Simulation summary

We ran HSE06+SOC on n-type carriers in In4Sn3O12 [P1] and found that its Seebeck coefficient at 600 K and a carrier concentration of 1e+18 cm⁻³ is -386 μV K⁻¹, its Seebeck coefficient at 600 K and a carrier concentration of 1e+19 cm⁻³ is -197 μV K⁻¹ and its Seebeck coefficient at 600 K and a carrier concentration of 1e+20 cm⁻³ is -62 μV K⁻¹.

When n-type carriers in Bi3CuS5 [C2/m] is calculated with HSE06+SOC, the Seebeck coefficient at 600 K and a carrier concentration of 1e+18 cm⁻³ is -181 μV K⁻¹, the Seebeck coefficient at 600 K and a carrier concentration of 1e+19 cm⁻³ is -303 μV K⁻¹, the Seebeck coefficient at 600 K and a carrier concentration of 1e+20 cm⁻³ is -124 μV K⁻¹ and the Seebeck coefficient at 600 K and a carrier concentration of 1e+21 cm⁻³ is -34 μV K⁻¹.

When n-type carriers in Ag2Al2Te3Se [C2] is calculated with r²SCAN+SOC, the Seebeck coefficient at 600 K and a carrier concentration of 1e+18 cm⁻³ is -348 μV K⁻¹, the Seebeck coefficient at 600 K and a carrier concentration of 1e+19 cm⁻³ is -167 μV K⁻¹ and the Seebeck coefficient at 600 K and a carrier concentration of 1e+20 cm⁻³ is -61 μV K⁻¹.

We ran HSE06+SOC on electrons in Ba2YO3F [P4/nmm] and found that its Seebeck coefficient at 600 K and a carrier concentration of 1e+18 cm⁻³ is -547 μV K⁻¹, its Seebeck coefficient at 600 K and a carrier concentration of 1e+19 cm⁻³ is -350 μV K⁻¹, its Seebeck coefficient at 600 K and a carrier concentration of 1e+20 cm⁻³ is -159 μV K⁻¹ and its Seebeck coefficient at 600 K and a carrier concentration of 1e+21 cm⁻³ is -42 μV K⁻¹.

We ran HSE06+SOC on n-type carriers in BiTaO4 [Pnc2] and found that its Seebeck coefficient at 600 K and a carrier concentration of 1e+18 cm⁻³ is -728 μV K⁻¹, its Seebeck coefficient at 600 K and a carrier concentration of 1e+19 cm⁻³ is -529 μV K⁻¹, its Seebeck coefficient at 600 K and a carrier concentration of 1e+20 cm⁻³ is -332 μV K⁻¹ and its Seebeck coefficient at 600 K and a carrier concentration of 1e+21 cm⁻³ is -145 μV K⁻¹.

When holes in Cu2ZnSiTeSe3 [Cm] is calculated with HSE06+SOC, the Seebeck coefficient at 600 K and a carrier concentration of 1e+18 cm⁻³ is 572 μV K⁻¹, the Seebeck coefficient at 600 K and a carrier concentration of 1e+19 cm⁻³ is 378 μV K⁻¹, the Seebeck coefficient at 600 K and a carrier concentration of 1e+20 cm⁻³ is 211 μV K⁻¹ and the Seebeck coefficient at 600 K and a carrier concentration of 1e+21 cm⁻³ is 110 μV K⁻¹.

When holes in K2MoO4 [C2/m] is calculated with HSE06+SOC, the Seebeck coefficient at 600 K and a carrier concentration of 1e+18 cm⁻³ is 738 μV K⁻¹, the Seebeck coefficient at 600 K and a carrier concentration of 1e+19 cm⁻³ is 540 μV K⁻¹, the Seebeck coefficient at 600 K and a carrier concentration of 1e+20 cm⁻³ is 343 μV K⁻¹ and the Seebeck coefficient at 600 K and a carrier concentration of 1e+21 cm⁻³ is 158 μV K⁻¹.

We ran HSE06+SOC on n-type carriers in CaGeO3 perovskite [Pnma] and found that its Seebeck coefficient at 600 K and a carrier concentration of 1e+18 cm⁻³ is -481 μV K⁻¹, its Seebeck coefficient at 600 K and a carrier concentration of 1e+19 cm⁻³ is -286 μV K⁻¹ and its Seebeck coefficient at 600 K and a carrier concentration of 1e+20 cm⁻³ is -115 μV K⁻¹.

When holes in PbC4NH5S2 [P-1] is calculated with r²SCAN+SOC, the Seebeck coefficient at 600 K and a carrier concentration of 1e+18 cm⁻³ is 680 μV K⁻¹, the Seebeck coefficient at 600 K and a carrier concentration of 1e+19 cm⁻³ is 481 μV K⁻¹, the Seebeck coefficient at 600 K and a carrier concentration of 1e+20 cm⁻³ is 286 μV K⁻¹ and the Seebeck coefficient at 600 K and a carrier concentration of 1e+21 cm⁻³ is 100 μV K⁻¹.

When n-type carriers in Sr2Zn3(PO4)2(TeO3)2 [P2_1/c] is calculated with HSE06+SOC, the Seebeck coefficient at 600 K and a carrier concentration of 1e+18 cm⁻³ is -636 μV K⁻¹, the Seebeck coefficient at 600 K and a carrier concentration of 1e+19 cm⁻³ is -438 μV K⁻¹, the Seebeck coefficient at 600 K and a carrier concentration of 1e+20 cm⁻³ is -244 μV K⁻¹ and the Seebeck coefficient at 600 K and a carrier concentration of 1e+21 cm⁻³ is -85 μV K⁻¹.

When n-type carriers in ScAlSe3 [Ama2] is calculated with r²SCAN+SOC, the Seebeck coefficient at 600 K and a carrier concentration of 1e+18 cm⁻³ is -689 μV K⁻¹, the Seebeck coefficient at 600 K and a carrier concentration of 1e+19 cm⁻³ is -491 μV K⁻¹, the Seebeck coefficient at 600 K and a carrier concentration of 1e+20 cm⁻³ is -297 μV K⁻¹ and the Seebeck coefficient at 600 K and a carrier concentration of 1e+21 cm⁻³ is -129 μV K⁻¹.

When holes in PtGeS [Pca2_1] is calculated with r²SCAN+SOC (remark: The undoped crystal's own electrons and holes change the coefficient by 10 μV/K or more up to 10¹⁸ per cm³ at 900 K, and the second set's often at heavier doping and lower temperature too. Those values hang on the gap, and on giving electrons and holes the same relaxation time. r2SCAN usually makes a gap too narrow. HSE06 gives these bands a gap of 1.39 eV), the Seebeck coefficient at 600 K and a carrier concentration of 1e+18 cm⁻³ is 674 μV K⁻¹, the Seebeck coefficient at 600 K and a carrier concentration of 1e+19 cm⁻³ is 477 μV K⁻¹, the Seebeck coefficient at 600 K and a carrier concentration of 1e+20 cm⁻³ is 285 μV K⁻¹ and the Seebeck coefficient at 600 K and a carrier concentration of 1e+21 cm⁻³ is 118 μV K⁻¹.

We ran r²SCAN+SOC on holes in CuMg14AlO16 [Pmmm] (remark: The undoped crystal's own electrons and holes change the coefficient by 10 μV/K or more up to 10¹⁸ per cm³ at 900 K, and the second set's often at heavier doping and lower temperature too. Those values hang on the gap, and on giving electrons and holes the same relaxation time. r2SCAN usually makes a gap too narrow. HSE06 gives these bands a gap of 2.64 eV) and found that its Seebeck coefficient at 600 K and a carrier concentration of 1e+18 cm⁻³ is 731 μV K⁻¹, its Seebeck coefficient at 600 K and a carrier concentration of 1e+19 cm⁻³ is 532 μV K⁻¹, its Seebeck coefficient at 600 K and a carrier concentration of 1e+20 cm⁻³ is 333 μV K⁻¹ and its Seebeck coefficient at 600 K and a carrier concentration of 1e+21 cm⁻³ is 123 μV K⁻¹.

When n-type carriers in tetragonal Rb2KScF6 is calculated with HSE06+SOC, the Seebeck coefficient at 600 K and a carrier concentration of 1e+18 cm⁻³ is -510 μV K⁻¹, the Seebeck coefficient at 600 K and a carrier concentration of 1e+19 cm⁻³ is -315 μV K⁻¹ and the Seebeck coefficient at 600 K and a carrier concentration of 1e+20 cm⁻³ is -146 μV K⁻¹.

When holes in La3SiN4F [Pnma] is calculated with HSE06+SOC, the Seebeck coefficient at 600 K and a carrier concentration of 1e+18 cm⁻³ is 701 μV K⁻¹, the Seebeck coefficient at 600 K and a carrier concentration of 1e+19 cm⁻³ is 502 μV K⁻¹, the Seebeck coefficient at 600 K and a carrier concentration of 1e+20 cm⁻³ is 304 μV K⁻¹ and the Seebeck coefficient at 600 K and a carrier concentration of 1e+21 cm⁻³ is 110 μV K⁻¹.

We ran HSE06+SOC on holes in InS [R-3m] and found that its Seebeck coefficient at 600 K and a carrier concentration of 1e+18 cm⁻³ is 557 μV K⁻¹, its Seebeck coefficient at 600 K and a carrier concentration of 1e+19 cm⁻³ is 360 μV K⁻¹, its Seebeck coefficient at 600 K and a carrier concentration of 1e+20 cm⁻³ is 174 μV K⁻¹ and its Seebeck coefficient at 600 K and a carrier concentration of 1e+21 cm⁻³ is 49 μV K⁻¹.

We ran r²SCAN+SOC on holes in Sr2ScTaS6 [P2_1/c] (remark: The undoped crystal's own electrons and holes change the coefficient by 10 μV/K or more up to 10¹⁸ per cm³ at 900 K, and the second set's often at heavier doping and lower temperature too. Those values hang on the gap, and on giving electrons and holes the same relaxation time. r2SCAN usually makes a gap too narrow. HSE06 gives these bands a gap of 1.62 eV) and found that its Seebeck coefficient at 600 K and a carrier concentration of 1e+18 cm⁻³ is 600 μV K⁻¹, its Seebeck coefficient at 600 K and a carrier concentration of 1e+19 cm⁻³ is 404 μV K⁻¹, its Seebeck coefficient at 600 K and a carrier concentration of 1e+20 cm⁻³ is 224 μV K⁻¹ and its Seebeck coefficient at 600 K and a carrier concentration of 1e+21 cm⁻³ is 106 μV K⁻¹.

We ran HSE06+SOC on electrons in MgZn2S3 [Cmc21] and found that its Seebeck coefficient at 600 K and a carrier concentration of 1e+18 cm⁻³ is -394 μV K⁻¹, its Seebeck coefficient at 600 K and a carrier concentration of 1e+19 cm⁻³ is -205 μV K⁻¹ and its Seebeck coefficient at 600 K and a carrier concentration of 1e+20 cm⁻³ is -66 μV K⁻¹.

When n-type carriers in Y4SnTe4 [C2/m] is calculated with r²SCAN+SOC (remark: The undoped crystal's own electrons and holes change the coefficient by 10 μV/K or more up to 10²⁰ per cm³ at 300 K, up to 10²⁰ at 600 K and up to 10²⁰ at 900 K, and the second set's often at heavier doping and lower temperature too. Those values hang on the overlap, and on giving electrons and holes the same relaxation time. r2SCAN can close a real gap. HSE06 gives these bands no gap), the Seebeck coefficient at 600 K and a carrier concentration of 1e+18 cm⁻³ is -46 μV K⁻¹, the Seebeck coefficient at 600 K and a carrier concentration of 1e+19 cm⁻³ is -48 μV K⁻¹, the Seebeck coefficient at 600 K and a carrier concentration of 1e+20 cm⁻³ is -58 μV K⁻¹ and the Seebeck coefficient at 600 K and a carrier concentration of 1e+21 cm⁻³ is -44 μV K⁻¹.

When holes in Sr2CdUO6 [P2_1/c] is calculated with r²SCAN+SOC, the Seebeck coefficient at 600 K and a carrier concentration of 1e+18 cm⁻³ is 759 μV K⁻¹, the Seebeck coefficient at 600 K and a carrier concentration of 1e+19 cm⁻³ is 561 μV K⁻¹, the Seebeck coefficient at 600 K and a carrier concentration of 1e+20 cm⁻³ is 364 μV K⁻¹ and the Seebeck coefficient at 600 K and a carrier concentration of 1e+21 cm⁻³ is 174 μV K⁻¹.

We ran HSE06+SOC on n-type carriers in Sr2NBr [R-3m] and found that its Seebeck coefficient at 600 K and a carrier concentration of 1e+18 cm⁻³ is -602 μV K⁻¹, its Seebeck coefficient at 600 K and a carrier concentration of 1e+19 cm⁻³ is -406 μV K⁻¹, its Seebeck coefficient at 600 K and a carrier concentration of 1e+20 cm⁻³ is -222 μV K⁻¹ and its Seebeck coefficient at 600 K and a carrier concentration of 1e+21 cm⁻³ is -78 μV K⁻¹.

We ran HSE06+SOC on electrons in GaAl2N3 [Cc] and found that its Seebeck coefficient at 600 K and a carrier concentration of 1e+18 cm⁻³ is -564 μV K⁻¹, its Seebeck coefficient at 600 K and a carrier concentration of 1e+19 cm⁻³ is -368 μV K⁻¹, its Seebeck coefficient at 600 K and a carrier concentration of 1e+20 cm⁻³ is -185 μV K⁻¹ and its Seebeck coefficient at 600 K and a carrier concentration of 1e+21 cm⁻³ is -57 μV K⁻¹.

When n-type carriers in Hg3BeS4 [I-42m] is calculated with HSE06+SOC, the Seebeck coefficient at 600 K and a carrier concentration of 1e+18 cm⁻³ is -338 μV K⁻¹, the Seebeck coefficient at 600 K and a carrier concentration of 1e+19 cm⁻³ is -158 μV K⁻¹ and the Seebeck coefficient at 600 K and a carrier concentration of 1e+20 cm⁻³ is -50 μV K⁻¹.

When holes in defect chalcopyrite ZnIn2Se4 is calculated with r²SCAN+SOC, the Seebeck coefficient at 600 K and a carrier concentration of 1e+18 cm⁻³ is 629 μV K⁻¹, the Seebeck coefficient at 600 K and a carrier concentration of 1e+19 cm⁻³ is 432 μV K⁻¹, the Seebeck coefficient at 600 K and a carrier concentration of 1e+20 cm⁻³ is 246 μV K⁻¹ and the Seebeck coefficient at 600 K and a carrier concentration of 1e+21 cm⁻³ is 104 μV K⁻¹.

When electrons in hexagonal ZnIn2S4 [P-3m1] is calculated with r²SCAN+SOC (remark: The undoped crystal's own electrons and holes change the coefficient by 10 μV/K or more up to 10¹⁸ per cm³ at 600 K and up to 10¹⁹ at 900 K, and the second set's often at heavier doping and lower temperature too. Those values hang on the gap, and on giving electrons and holes the same relaxation time. r2SCAN usually makes a gap too narrow. HSE06 gives these bands a gap of 1.00 eV), the Seebeck coefficient at 600 K and a carrier concentration of 1e+18 cm⁻³ is -366 μV K⁻¹, the Seebeck coefficient at 600 K and a carrier concentration of 1e+19 cm⁻³ is -213 μV K⁻¹ and the Seebeck coefficient at 600 K and a carrier concentration of 1e+20 cm⁻³ is -60 μV K⁻¹.

We ran HSE06+SOC on electrons in Ru2Si3 [Pbcn] and found that its Seebeck coefficient at 600 K and a carrier concentration of 1e+18 cm⁻³ is -653 μV K⁻¹, its Seebeck coefficient at 600 K and a carrier concentration of 1e+19 cm⁻³ is -455 μV K⁻¹, its Seebeck coefficient at 600 K and a carrier concentration of 1e+20 cm⁻³ is -260 μV K⁻¹ and its Seebeck coefficient at 600 K and a carrier concentration of 1e+21 cm⁻³ is -84 μV K⁻¹.

When n-type carriers in ZnPt3O6 [Cmmm] is calculated with r²SCAN+SOC (remark: The undoped crystal's own electrons and holes change the coefficient by 10 μV/K or more up to 10²⁰ per cm³ at 600 K and up to 10²⁰ at 900 K, and the second set's often at heavier doping and lower temperature too. Those values, of which some even have their sign reversed, hang on the gap, and on giving electrons and holes the same relaxation time. r2SCAN usually makes a gap too narrow. HSE06 gives these bands a gap of 1.12 eV), the Seebeck coefficient at 600 K and a carrier concentration of 1e+18 cm⁻³ is 290 μV K⁻¹, the Seebeck coefficient at 600 K and a carrier concentration of 1e+19 cm⁻³ is 8 μV K⁻¹, the Seebeck coefficient at 600 K and a carrier concentration of 1e+20 cm⁻³ is -378 μV K⁻¹ and the Seebeck coefficient at 600 K and a carrier concentration of 1e+21 cm⁻³ is -203 μV K⁻¹.

When holes in AgIn5Se8 [P-42m] is calculated with r²SCAN+SOC (remark: The undoped crystal's own electrons and holes change the coefficient by 10 μV/K or more up to 10¹⁸ per cm³ at 600 K and up to 10¹⁹ at 900 K, and the second set's often at heavier doping and lower temperature too. Those values, of which some even have their sign reversed, hang on the gap, and on giving electrons and holes the same relaxation time. r2SCAN usually makes a gap too narrow. HSE06 gives these bands a gap of 1.19 eV), the Seebeck coefficient at 600 K and a carrier concentration of 1e+18 cm⁻³ is 661 μV K⁻¹, the Seebeck coefficient at 600 K and a carrier concentration of 1e+19 cm⁻³ is 538 μV K⁻¹, the Seebeck coefficient at 600 K and a carrier concentration of 1e+20 cm⁻³ is 340 μV K⁻¹ and the Seebeck coefficient at 600 K and a carrier concentration of 1e+21 cm⁻³ is 138 μV K⁻¹.

When holes in InAlO3 [R-3] is calculated with r²SCAN+SOC, the Seebeck coefficient at 600 K and a carrier concentration of 1e+18 cm⁻³ is 846 μV K⁻¹, the Seebeck coefficient at 600 K and a carrier concentration of 1e+19 cm⁻³ is 648 μV K⁻¹, the Seebeck coefficient at 600 K and a carrier concentration of 1e+20 cm⁻³ is 450 μV K⁻¹ and the Seebeck coefficient at 600 K and a carrier concentration of 1e+21 cm⁻³ is 256 μV K⁻¹.

We ran HSE06+SOC on holes in CsPt2Se3 [R-3m] and found that its Seebeck coefficient at 600 K and a carrier concentration of 1e+18 cm⁻³ is 726 μV K⁻¹, its Seebeck coefficient at 600 K and a carrier concentration of 1e+19 cm⁻³ is 528 μV K⁻¹, its Seebeck coefficient at 600 K and a carrier concentration of 1e+20 cm⁻³ is 332 μV K⁻¹ and its Seebeck coefficient at 600 K and a carrier concentration of 1e+21 cm⁻³ is 154 μV K⁻¹.

We ran r²SCAN+SOC on holes in NaSb [P2_1/c] (remark: The undoped crystal's own electrons and holes change the coefficient by 10 μV/K or more up to 10¹⁸ per cm³ at 600 K and up to 10¹⁹ at 900 K, and the second set's often at heavier doping and lower temperature too. Those values, of which some even have their sign reversed, hang on the gap, and on giving electrons and holes the same relaxation time. r2SCAN usually makes a gap too narrow. HSE06 gives these bands a gap of 0.89 eV) and found that its Seebeck coefficient at 600 K and a carrier concentration of 1e+18 cm⁻³ is 626 μV K⁻¹, its Seebeck coefficient at 600 K and a carrier concentration of 1e+19 cm⁻³ is 473 μV K⁻¹, its Seebeck coefficient at 600 K and a carrier concentration of 1e+20 cm⁻³ is 280 μV K⁻¹ and its Seebeck coefficient at 600 K and a carrier concentration of 1e+21 cm⁻³ is 103 μV K⁻¹.

When n-type carriers in BaCa2Te3 [P-3m1] is calculated with r²SCAN+SOC, the Seebeck coefficient at 600 K and a carrier concentration of 1e+18 cm⁻³ is -579 μV K⁻¹, the Seebeck coefficient at 600 K and a carrier concentration of 1e+19 cm⁻³ is -382 μV K⁻¹, the Seebeck coefficient at 600 K and a carrier concentration of 1e+20 cm⁻³ is -193 μV K⁻¹ and the Seebeck coefficient at 600 K and a carrier concentration of 1e+21 cm⁻³ is -56 μV K⁻¹.